Simulation summary

We ran PBE on orthorhombic In$_4$Ni (space group Ccce) (+2% biaxial strain in the (001) plane, other dimensions held) and found that its density of states N(E) averaged over approximately E$_F$ ± 0.4 eV is 0.494 states/eV per atom.